Computed values

DFT (r2SCAN) predicts that LiAlVO3 (space group C2/m) has a V/N of 9 Å³ per atom.